DFT results

At the RPBE level, Cl on the Co site at the Σ11 (113)[1$\bar{1}$0] symmetric tilt grain boundary in fluorite CoSi$_{2}$ (areal solute density 1/0.94 nm⁻²) (remark: not checked against measurements; the solute relaxes over 1 Å off that site) shows a segregation energy from a substitutional site in bulk CoSi2 (negative if bound) (most stable site) of -0.79 eV.